First-principles data

We ran r2SCAN meta-GGA on tetragonal Sc2CuAuC [P4/mmm] and found that its ΔE_f is -0.52 eV atom⁻¹. We ran r2SCAN+rVV10 on (C6H8N2)(C6I2F4) [P-1] and found that its ΔE_f is -0.26 eV atom⁻¹. When orthorhombic Na8As2Po [Immm] is calculated with r2SCAN+rVV10, the ΔE_f is -0.64 eV atom⁻¹. When monoclinic Mo2Pd5Pt5 [C2/m] is calculated with r2SCAN meta-GGA, the ΔE_f is -0.19 eV atom⁻¹. When ZrCu2As2 [P-3m1] is calculated with r2SCAN meta-GGA, the ΔE_f is -0.58 eV atom⁻¹. When trigonal K6TlBr8 [P-31m] is calculated with r2SCAN+rVV10, the ΔE_f is -1.66 eV atom⁻¹. When RbNa3Cu2As2 [Pm] is calculated with r2SCAN meta-GGA, the ΔE_f is -0.41 eV atom⁻¹. We ran r2SCAN+rVV10 on monoclinic AgCdAsTe3 [Cc] and found that its ΔE_f is -0.17 eV atom⁻¹.